* BSb (boron antimonide), free-standing 2D crystal, in-plane εxx = εyy = -1%: PBE (remark: without LO-TO splitting) highest-frequency Γ mode without LO–TO splitting 730 1/cm
* Co3NiSi4 in #146, -4.5% [1-100] uniaxial strain, lateral dimensions fixed: PBEsol calculated VBM–CBM gap 0.0 eV
* Ti3V5C4 in P3m1: PBE calculated VBM–CBM gap 0.0 eV
* AgCuO4 in Imma, -1% uniaxial strain along [010]: LDA total magnetic moment per atom 0.0 Bohr magnetons per atom